Simulation summary

At the DFT-PBEsol level, SrCu2O4 [Pmna] shows a Hill shear modulus of 35.62 GPa, a Young's modulus E in the Hill approximation of 92.70 GPa, a νH of 0.301, a longitudinal wave speed cL in a polycrystal of 5.064 km s⁻¹ and a polycrystalline transverse sound velocity of 2.701 km s⁻¹. According to rVV10, InGa3Te3S [P3m1] has a Hill shear modulus of 14.56 GPa, a Young's modulus E in the Hill approximation of 37.10 GPa, a c11 of 65.93 GPa, a c12 of 18.40 GPa and a c13 of 12.83 GPa. According to PET-OMAD-S (machine-learned potential), Mg2Zn3Se5 [I-4m2] has a Hill shear modulus of 20.64 GPa, a Young's modulus E in the Hill approximation of 55.01 GPa, a c11 of 89.47 GPa, a c12 of 27.72 GPa, a c13 of 46.08 GPa and a c33 of 74.31 GPa. According to DFT-PBEsol, In2GaAlP3Bi [Cm] has a Hill shear modulus of 30.52 GPa, a Young's modulus E in the Hill approximation of 78.66 GPa, a νH of 0.289, a longitudinal wave speed cL in a polycrystal of 4.464 km s⁻¹, a polycrystalline transverse sound velocity of 2.434 km s⁻¹ and a Debye temperature derived from elastic moduli of 275.3 K. At the PET-OMat-S (machine-learned potential) level, MoTi3Si4 [Pmm2] shows a Hill shear modulus of 62.76 GPa, a Young's modulus E in the Hill approximation of 165.2 GPa, a νH of 0.317, a longitudinal wave speed cL in a polycrystal of 6.899 km s⁻¹, a polycrystalline transverse sound velocity of 3.575 km s⁻¹ and a Debye temperature derived from elastic moduli of 484.4 K. At the PET-MAD-S 1.6 (machine-learned potential) level, CsRbBr2F2 [I4mm] shows a Hill shear modulus of 8.22 GPa, a Young's modulus E in the Hill approximation of 21.84 GPa, a c11 of 29.08 GPa, a c12 of 13.90 GPa, a c13 of 13.15 GPa and a c33 of 60.18 GPa. According to PET-OMat-S (machine-learned potential), Hf2VC [P63/mmc] has a Hill shear modulus of 64.02 GPa, a Young's modulus E in the Hill approximation of 162.0 GPa, a c11 of 233.8 GPa, a c12 of 91.87 GPa, a c13 of 54.42 GPa and a c33 of 181.8 GPa. At the MACE-MPA-0 (machine-learned potential) level, Tl2SbBi [I-42d] shows a Hill shear modulus of 7.48 GPa, a Young's modulus E in the Hill approximation of 20.76 GPa, a c11 of 38.28 GPa, a c12 of 26.88 GPa, a c13 of 27.08 GPa and a c33 of 40.15 GPa. According to PET-OMAD-S (machine-learned potential), GaSbO4 [F-43m] has a Hill shear modulus of 17.44 GPa, a Young's modulus E in the Hill approximation of 49.07 GPa, a c11 of 98.55 GPa, a c12 of 82.42 GPa, a c44 of 29.04 GPa and a νH of 0.407. At the EAM (force field) level, NiAu8 [I4/mmm] shows a Hill shear modulus of 32.40 GPa, a Young's modulus E in the Hill approximation of 91.35 GPa, a c11 of 222.3 GPa, a c12 of 126.4 GPa, a c13 of 156.7 GPa and a c33 of 191.7 GPa. According to DFT-PBEsol, Al2CS [I-42d] has a Hill shear modulus of 66.76 GPa, a Young's modulus E in the Hill approximation of 168.2 GPa, a c11 of 174.5 GPa, a c12 of 85.49 GPa and a c13 of 90.63 GPa. At the DFT-HSE06 level, AuAt [F-43m] shows a Hill shear modulus of 7.33 GPa, a Young's modulus E in the Hill approximation of 20.57 GPa, a c11 of 40.56 GPa, a c12 of 32.93 GPa, a c44 of 11.33 GPa and a νH of 0.403. According to PET-OMAD-S (machine-learned potential), Ag2CdGeTe4 [I-42m] has a Hill shear modulus of 15.38 GPa, a Young's modulus E in the Hill approximation of 41.40 GPa, a c11 of 58.55 GPa, a c12 of 39.12 GPa, a c13 of 37.87 GPa and a c33 of 56.68 GPa. At the MACE-MPA-0 (machine-learned potential) level, HfCuNiAl [P63mc] shows a Hill shear modulus of 69.77 GPa, a Young's modulus E in the Hill approximation of 180.1 GPa, a c11 of 236.3 GPa, a c12 of 98.09 GPa, a c13 of 89.94 GPa and a c33 of 261.5 GPa. At the MACE-MPA-0 (machine-learned potential) level, NaCd2AlS4 [I-42m] shows a Hill shear modulus of 14.35 GPa, a Young's modulus E in the Hill approximation of 38.56 GPa, a c11 of 68.18 GPa, a c12 of 35.85 GPa, a c13 of 38.24 GPa and a c33 of 38.11 GPa. At the PET-OMat-S (machine-learned potential) level, CdScSe2 [R-3m] shows a Hill shear modulus of 25.05 GPa, a Young's modulus E in the Hill approximation of 64.31 GPa, a c11 of 85.02 GPa, a c12 of 26.90 GPa, a c13 of 32.17 GPa and a c33 of 94.27 GPa. According to DFT-PBEsol, TlIn4I5 [Immm] has a Hill shear modulus of 7.29 GPa, a Young's modulus E in the Hill approximation of 19.26 GPa, a νH of 0.322, a longitudinal wave speed cL in a polycrystal of 2.257 km s⁻¹, a polycrystalline transverse sound velocity of 1.158 km s⁻¹ and a Debye temperature derived from elastic moduli of 113.2 K. At the PET-OMat-S+D3(BJ) (machine-learned potential) level, Ag2GaAlS4 [I-4] shows a Hill shear modulus of 16.85 GPa, a Young's modulus E in the Hill approximation of 46.77 GPa, a c11 of 89.27 GPa, a c12 of 63.13 GPa, a c13 of 62.24 GPa and a c33 of 75.74 GPa. At the MACE-MPA-0 (machine-learned potential) level, Ag2SbGaO4 [P-3m1] shows a Hill shear modulus of 25.15 GPa, a Young's modulus E in the Hill approximation of 69.64 GPa, a c11 of 115.6 GPa, a c12 of 72.00 GPa, a c13 of 78.16 GPa and a c33 of 290.7 GPa. According to DFT-PBEsol, TaVPt2Al2 [P-4m2] has a Hill shear modulus of 73.02 GPa, a Young's modulus E in the Hill approximation of 192.4 GPa, a c11 of 284.3 GPa, a c12 of 103.9 GPa, a c13 of 137.9 GPa and a c33 of 251.4 GPa. According to PET-OMat-S (machine-learned potential), Nb3MoCo2 [Fmm2] has a Hill shear modulus of 64.99 GPa, a Young's modulus E in the Hill approximation of 176.3 GPa, a νH of 0.357, a longitudinal wave speed cL in a polycrystal of 5.713 km s⁻¹, a polycrystalline transverse sound velocity of 2.697 km s⁻¹ and a Debye temperature derived from elastic moduli of 364.3 K. According to PET-OMAD-S (machine-learned potential), CaZnSi [P4/nmm] has a Hill shear modulus of 37.62 GPa, a Young's modulus E in the Hill approximation of 92.91 GPa, a c11 of 109.8 GPa, a c12 of 26.22 GPa, a c13 of 39.96 GPa and a c33 of 93.83 GPa. At the DFT-PBEsol level, MgCu2GeTe4 [I-42m] shows a Hill shear modulus of 19.53 GPa, a Young's modulus E in the Hill approximation of 52.01 GPa, a c11 of 68.69 GPa, a c12 of 44.82 GPa, a c13 of 42.77 GPa and a c33 of 66.13 GPa. At the Stillinger-Weber (force field) level, Cd2Hg4STe5 [P3m1] shows a Hill shear modulus of 17.35 GPa, a Young's modulus E in the Hill approximation of 46.20 GPa, a c11 of 71.72 GPa, a c12 of 34.77 GPa, a c13 of 31.15 GPa and a c33 of 73.18 GPa. According to DFT-PBEsol, Al3NP2 [Imm2] has a Hill shear modulus of 57.45 GPa, a Young's modulus E in the Hill approximation of 146.7 GPa, a νH of 0.277, an empirically estimated Vickers hardness of 8.676 GPa and a longitudinal wave speed cL in a polycrystal of 8.396 km s⁻¹. According to SevenNet-l3i5 (machine-learned potential), Cd2HgZnTe2SeS [Pmm2] has a Hill shear modulus of 14.10 GPa, a Young's modulus E in the Hill approximation of 37.97 GPa, a max. Γ phonon freq. (computed cell) of 236.7 1/cm, a mixing energy relative to Cd2HgZnSe3S and Cd2HgZnTe3S in the Pmm2 structure of 10.22 meV per atom, a νH of 0.346 and a longitudinal wave speed cL in a polycrystal of 3.202 km s⁻¹. According to DFT-PBEsol, CoFeO3 [R3c] has a Hill shear modulus of 86.15 GPa, a Young's modulus E in the Hill approximation of 209.6 GPa, a νH of 0.216, a longitudinal wave speed cL in a polycrystal of 6.244 km s⁻¹, a polycrystalline transverse sound velocity of 3.756 km s⁻¹ and a Debye temperature derived from elastic moduli of 597.8 K. According to MACE-MPA-0 (machine-learned potential), Hf2ZrPtS8 [C2/m] has a Hill shear modulus of 20.48 GPa, a Young's modulus E in the Hill approximation of 53.01 GPa, a νH of 0.294, a longitudinal wave speed cL in a polycrystal of 3.563 km s⁻¹, a polycrystalline transverse sound velocity of 1.925 km s⁻¹ and a Debye temperature derived from elastic moduli of 226.5 K. At the DFT-PBEsol level, Ca6Cu2AuBi3 [Immm] shows a Hill shear modulus of 25.96 GPa, a Young's modulus E in the Hill approximation of 65.09 GPa, a max. Γ phonon freq. (computed cell) of 194.7 1/cm, a mixing energy relative to Ca2AuBi and Ca2CuBi in the Fm-3m structure of -0.158 meV per atom, a νH of 0.254 and a longitudinal wave speed cL in a polycrystal of 3.510 km s⁻¹. According to EAM (force field), CuPdAg4 [Pmmm] has a Hill shear modulus of 36.68 GPa, a Young's modulus E in the Hill approximation of 99.77 GPa, a νH of 0.360, a longitudinal wave speed cL in a polycrystal of 4.000 km s⁻¹, a polycrystalline transverse sound velocity of 1.871 km s⁻¹ and a Debye temperature derived from elastic moduli of 249.5 K. According to HSE06+D3(BJ), Cu2ThBr6 [P-31m] (remark: doubtful: the cell is unstable against strain in DFT) has a Hill shear modulus of 7.78 GPa, a Young's modulus E in the Hill approximation of 21.07 GPa, a c11 of 40.80 GPa, a c12 of 27.49 GPa, a c13 of 12.86 GPa and a c33 of 33.82 GPa. According to PET-OMAD-S (machine-learned potential), Mg2SnSiP4 [I-4] has a Hill shear modulus of 29.07 GPa, a Young's modulus E in the Hill approximation of 76.08 GPa, a max. Γ phonon freq. (computed cell) of 459.2 1/cm, a mixing energy relative to MgSiP2 and MgSnP2 in the I-42d structure of 2.802 meV per atom, a νH of 0.309 and a longitudinal wave speed cL in a polycrystal of 6.000 km s⁻¹.